Simulation summary

Calculations on the reaction O-H* + SiMe3(NEt2) → O-SiMe3* + HNEt2 (first ligand exchange) on hydroxylated m-HfO2(-111) (2.3 terminal OH nm⁻², 2.3 bridging OH nm⁻²) (periodic surface cell, 1.31 nm²) with r2SCAN+rVV10 (remark: this method missed its lab check on barriers; a lower path may exist) yield an activation barrier relative to the adsorbed state of 0.79 eV, a transition state energy with respect to the isolated reactants of -0.27 eV, an Eb,rev referenced to the adsorbed products of 1.11 eV and an effective energy barrier including the desorption step (largest climb from any state to any later state) of 0.79 eV.
Calculations on the etch step (*O)3SiF + HCl(g) + H2O(g) → (*O)2SiClF + *OH + H2O(g) (HCl breaking the Si-O back bond, with H2O as the proton's relay) on α-cristobalite SiO2 cut along the (101) plane and hydroxylated to 4.9 Q³ Si–OH groups per nm² (supercell cross-section 1.63 nm²) with RPBE//r2SCAN+rVV10 (remark: r2SCAN+rVV10 missed its lab check on barriers; a lower adsorbed state, with the proton already passed, may exist) yield an activation barrier relative to the adsorbed reactants of 1.92 eV.
With rev-vdW-DF2 on r2SCAN+rVV10 geometries, we obtain for the reaction B-O + NH3 → B-NH2 + H-O of one molecule with one B-O bond in Si28B6P4O75 glass (a borophosphosilicate with Si, B and P in the atomic proportions 14:3:2) (avg. over 3 typical bond sites) (remark: barely checked against measurements; the glass is a bond-switching model; probably about 0.2 eV too low, to judge by coupled cluster on molecules; at some sites it includes the molecule's move from another atom, where it may react more easily) a reaction barrier measured from the molecule's most stable state beside the bond of 1.67 eV.
Calculations on the etch step (*Ge)(*GeH)(*Si)SiF + HF(g) + H2O(g) → (*Ge)(*Si)SiF2 + *GeH2 + H2O(g) (HF breaking the Si-Ge dimer bond, with H2O as the proton's relay) on Si0.5Ge0.5(100)-(2×1), with one H on each dimer atom (at a site where one Si atom starts bonded to F at 1.61, Si at 2.36, Ge at 2.39, Ge at 2.45 Å, 1.22 nm² cell) with RPBE//r2SCAN+rVV10 (remark: r2SCAN+rVV10 missed its lab check on barriers; a higher saddle may lie on the way; a lower path may exist; one random arrangement of the alloy; the saddle covers only a later part of the step) yield an activation barrier relative to the adsorbed state of 1.14 eV and a TS energy relative to separated reactants of 0.90 eV.
With ωB97M-V//r2SCAN+rVV10, we obtain for the reaction O-H* + Ta(NtBu)(NEt2)3 → O-Ta(NtBu)(NEt2)2* + HNEt2 (first ligand exchange) on hydroxylated hexagonal La2O3(0001), with 10.0 OH per nm² (1.20 nm² cell) (remark: r2SCAN+rVV10 missed its lab check on barriers; crowded by its periodic images) an activation barrier relative to the adsorbed state of 0.47 eV, a transition state energy with respect to the isolated reactants of -1.22 eV and an Eb,rev referenced to the adsorbed products of 0.20 eV.
Calculations on the reaction C6H13S* + H2O → HexSH + OH* at a full inhibitor layer of hexanethiol (bound by HexSH → C6H13S* + ½ H2; 6.1 per nm²) on bare (110) face of tungsten (simulation cell cross-section 1.48 nm²) with r2SCAN+rVV10 (remark: this method missed its lab check on layers' densities and losses; a higher saddle may lie on the way; an unconfirmed saddle; includes a rearrangement of the surface; the reference surface relaxed to a lower form; the saddle may be that of another motion) yield an activation energy from the adsorbed state of 0.92 eV.
Calculations on the reaction H* + H* → H2(g) (recombinative desorption) at the two atoms of one dimer (Si-H and Si-H) on otherwise clean Si (001)-2×1 surface with +1.5% in-plane lattice strain (periodic surface cell, 2.44 nm²) with rev-vdW-DF2//r2SCAN+rVV10 (remark: r2SCAN+rVV10 missed its lab check on barriers) yield an activation energy Ea of 2.32 eV and an Eb,rev referenced to the adsorbed products of 0.53 eV.
With HSE06-D3(BJ)//r2SCAN+rVV10, we obtain for the reaction NH3(g) → NH2* + H* (dissociative adsorption; NH2 goes to the Ga atom and H to the N atom) at two bonded surface atoms (bare Ga and bare N) on bare In0.25Ga0.75N(10-10) (periodic surface cell, 1.39 nm²) (remark: r2SCAN+rVV10 missed its lab check on barriers; one random arrangement of the alloy) an activation barrier relative to the adsorbed state of 0.84 eV, a transition state energy with respect to the isolated reactants of -0.76 eV and a reverse barrier of 1.28 eV.
With ωB97M-V//r2SCAN+rVV10, we obtain for the reaction N-H* + butanal → N-(butanal·H)* on AlN(0001), with NH2 on three in four of the top Al atoms and NH3 on the rest (1.00 nm² cell) (remark: r2SCAN+rVV10 missed its lab check on barriers; a lower, reacted state exists; the polar slab has an unscreened field) an activation energy from the adsorbed state of 0.90 eV.
With RPBE//r2SCAN+rVV10, we obtain for the reaction N-H* + Ru(EtCp)2 → N-Ru(EtCp)* + EtCpH (first ligand exchange) on (0001) surface of β-Si3N4 covered by 6.0 NH2 and 6.0 NH per nm² (periodic surface cell, 1.50 nm²) (remark: r2SCAN+rVV10 missed its lab check on barriers) an activation barrier relative to the adsorbed state of 3.61 eV, a transition state energy with respect to the isolated reactants of 3.90 eV, an Eb,rev referenced to the adsorbed products of 0.50 eV and an effective energy barrier including the desorption step (largest climb from any state to any later state) of 3.90 eV.
Calculations on the reaction [C5H7O2]* + RuO4 → [C5H7O2]O2RuO2* at a full inhibitor layer of acetylacetone (enol) (bound by Hacac → C5H7O2* + ½ H2; 3.4 per nm²) on bare TiN(100) surface (simulation cell cross-section 1.78 nm²) with r2SCAN+rVV10 (remark: not checked against measurements; its electronic state is in doubt; the adsorbed precursor is ionized, so this holds only at about one per cell) yield an activation energy from the adsorbed state of 1.04 eV.
With r2SCAN+rVV10, we obtain for the etch step HCl(g) → Cl (on 1 Ni) + H (on 1 O) (HCl splitting its H-Cl bond, starting over Ni and O) on bare NiO(100) surface (1.38 nm^2 surface supercell) (remark: not checked against measurements; no Hubbard U; no saddle was found) an energy barrier from the start of the reaction path of 0.00 eV.
Calculations on the etch step (*C)3Si(OH) + HBr(g) → (*C)3SiBr + H2O(g) (HBr replacing OH) on SiC (4H polytype, (0001) surface, one OH on every top Si) (supercell cross-section 0.98 nm²) with HSE06-D3(BJ)//r2SCAN+rVV10 with a ωB97M-V cluster correction (remark: r2SCAN+rVV10 missed its lab check on barriers; a higher saddle may lie on the way; on the hexagonally stacked one of this polytype's two terraces; the saddle covers only a later part of the step; the saddle may be that of another motion) yield an activation barrier relative to the adsorbed reactants of 2.63 eV, a barrier height relative to the separated reactants of 2.36 eV and an overall Ea (max. rise from any state to a later one, incl. desorption) of 2.63 eV.
Calculations on the reaction Hf-O + HF → Hf-F + H-O of one molecule with one Hf-O bond in amorphous Hf2Si2O5N2 (at the bond with the lowest transition state found) with r2SCAN+rVV10 (remark: barely checked against measurements; a learned potential made the glass; probably about 0.2 eV too low, to judge by coupled cluster on molecules; the search is unsure in glasses with a metal; the molecule may have easier ways to react; the attacked bond doesn't fully break) yield a reaction barrier measured from the molecule's most stable state beside the bond of 0.10 eV.
Calculations on the etch step (*Ge)GeF3 + HF(g) → *GeH + GeF4(g) (HF breaking the last Ge-Ge back bond; once the site has reacted with 2 HF) on H-Ge(100) surface (2×1, 1 H on each dimer atom) (supercell cross-section 1.28 nm²) with HSE06-D3(BJ)//r2SCAN+rVV10 with a ωB97M-V cluster correction (remark: r2SCAN+rVV10 missed its lab check on barriers; a lower path may exist) yield an activation barrier relative to the adsorbed reactants of 2.38 eV and a barrier height relative to the separated reactants of 2.02 eV.
With RPBE//r2SCAN+rVV10, we obtain for the reaction C5HF6O2* + H2O → Hhfac + OH* at a full inhibitor layer of hexafluoroacetylacetone (enol) (bound by Hhfac → C5HO2F6* + ½ H2; 2.5 per nm²) on bare (0001) face of ruthenium (simulation cell cross-section 1.57 nm²) (remark: r2SCAN+rVV10 missed its lab check on layers' densities and losses; includes a rearrangement of the surface) an activation energy from the adsorbed state of 1.07 eV.
With r2SCAN+rVV10, we obtain for the reaction H2O(g) + H* → OH* + H2(g) (exchange with a surface group; the molecule's H atom bonds to the surface group's H atom, and the rest of the molecule stays on the surface) at a surface Ga atom on H-terminated GaN(0001) (three-quarters of the surface atoms H-terminated, A = 1.05 nm² per cell) (remark: not checked against measurements; a higher saddle may lie on the way; the saddle covers only part of the step) an activation barrier relative to the adsorbed state of 0.96 eV, a transition state energy with respect to the isolated reactants of -0.45 eV and an Eb,rev referenced to the adsorbed products of 0.23 eV.
Calculations on the reaction O-H* + PCl3 → O-PCl2* + HCl on amorphous Si2N2O (1.7 NH2/nm², 3.4 OH/nm², 3.4 NH/nm²) (simulation cell cross-section 1.18 nm²) with r2SCAN+rVV10 (remark: this method missed its lab check on barriers; its edge-sharing tetrahedra may be unusually reactive; one patch of a glass that a learned potential made; the slab has a lower form) yield an activation energy from the adsorbed state of 0.98 eV and a TS energy relative to separated reactants of 0.45 eV.
Calculations on the reaction C4H12NSi* + H2 → C4H13NSi + H* at a full inhibitor layer of bis(dimethylamino)dimethylsilane (bound by SiMe2(NMe2)2 + H* → SiC4H12N* + C2H7N; 2.0 per nm²) on a-TiO2 (4.1 OH/nm²) (simulation cell cross-section 1.46 nm²) with HSE06-D3(BJ)//r2SCAN+rVV10 (remark: r2SCAN+rVV10 missed its lab check on layers' densities and losses; one patch of a glass that a learned potential made; the saddle covers only part of the step) yield an activation energy from the adsorbed state of 2.07 eV and a TS energy relative to separated reactants of 1.98 eV.
With r2SCAN+rVV10, we obtain for the reaction Ti-O + H2O → Ti-OH + H-O of one molecule with one Ti-O bond in TiSi2O6 with an amorphous structure (one representative site: d(Ti–O) = 1.81 Å, ∠Ti–O–Si = 155°, attacked Ti neighbors 4 O, leaving O neighbors 1 Si + 1 Ti) (remark: barely checked against measurements; a learned potential made the glass; other bonds change too; probably about 0.2 eV too low, to judge by coupled cluster on molecules; the search is unsure in glasses with a metal; the attacked bond doesn't fully break) a reaction barrier measured from the molecule's most stable state beside the bond of 0.80 eV.
Calculations on the reaction AsH3(g) + CH3* → AsH2* + CH4(g) (exchange with a surface group; the molecule's H atom bonds to the surface group's C atom, and the rest of the molecule stays on the surface) at a surface Ga atom on otherwise clean GaAs(001)-c(4×4)α (a neighbouring As bears H, the dimer is the middle one of its block, 1.28 nm² cell) with r2SCAN+rVV10 (remark: not checked against measurements) yield an activation barrier relative to the adsorbed state of 1.37 eV, a transition state energy with respect to the isolated reactants of 0.83 eV and an Eb,rev referenced to the adsorbed products of 1.04 eV.
With rev-vdW-DF2//r2SCAN+rVV10, we obtain for the ligand transfer F* + BCl3 → Cl* + BFCl2, which hands Cl to a top La atom (originally bonded to 9 F) on (0001) LaF3 (1.33 nm^2 surface supercell) (remark: r2SCAN+rVV10 missed its lab check on barriers) an activation barrier relative to the adsorbed state of 0.40 eV, a TS energy relative to separated reactants of -0.66 eV, a reverse barrier height referenced to the adsorbed products of 0.35 eV and an overall activation barrier including product desorption (maximum energy increase from any state to a subsequent one) of 0.41 eV.
Calculations on the reaction C5H7O2* + H2 → Hacac + H* at a full inhibitor layer of acetylacetone (enol) (bound by Hacac + OH* → C5H7O2* + H2O; 3.1 per nm²) on a-Ta2O5 (4.7 OH/nm²) (simulation cell cross-section 1.27 nm²) with optB88-vdW//r2SCAN+rVV10 (remark: r2SCAN+rVV10 missed its lab check on layers' densities and losses; one patch of a glass that a learned potential made; the slab has a lower form) yield an activation energy from the adsorbed state of 1.27 eV, a TS energy relative to separated reactants of 1.14 eV, a final-state energy with products adsorbed, relative to reactants at infinite separation of 1.15 eV, a reaction energy between isolated reactants and isolated products of 2.34 eV and a desorption energy E_des of the gas-phase product of 1.19 eV.
With r2SCAN on r2SCAN+rVV10 geometries, we obtain for the reaction Si-Si + NH3 → Si-NH2 + H-Si of one molecule with one Si-Si bond in hydrogenated amorphous silicon, with 10% H (modelled as H12Si108) (at one 2.36 Å bond picked as typical, with the attacked Si bonded to 4 Si, and the leaving Si to 4 Si at angles of 88°, 102° and 111° to the bond) (remark: barely checked against measurements; a learned potential made the glass; other bonds change too; probably about 0.2 eV too low, to judge by coupled cluster on molecules; includes the molecule's move from another atom, where it may react more easily; a higher saddle may lie on the way) a reaction barrier measured from the molecule's most stable state beside the bond of 2.02 eV.